Computed values

formula; case; functional; remark; result
initially clean amorphous HfO₂ after adsorption of 10.0 HF/nm²; 1.20 nm² cell; r2SCAN+rVV10; "a rebuilt layer, which a real surface needn't reach; from a provisional projection; one patch of a glass that a learned potential made"; "⟨ICOHP⟩ of F–Hf bonds, added F bound to 1 Hf -5.53 eV; mean ICOBI per F–Hf bond, added F with 1 Hf neighbors 0.62"
Al adatom on Al-terminated Cmmm Al2Ti(001); ideal cut, lowest-energy termination, with the a axis shorter than b; RPBE; "not checked against measurements; this ideal face wouldn't be stable in equilibrium"; effective formation energy with chemical potentials set by the stoichiometric bulk crystal at 300 °C -0.08 eV
aqueous cleavage of the Si-Si bond of Si(OH)-Si under the dimer of a nine-atom cage cut from Si(100) and capped with H (a cluster model of silicon) by F⁻; 3 further explicit waters, etchant at 1 mol/L, associative path; r2SCAN-D4/SMD//B3LYP-D4; this method missed its lab check; product-complex free energy at 25 °C, referenced to the free reactants -55.9 kJ mol⁻¹
GaEt3 adsorbed on bare Cu(111); coverage 1.14 per nm², intact; rev-vdW-DF2; the same calculation in r2SCAN+rVV10 missed its lab check; Ead (negative values indicate attraction to the surface) -0.94 eV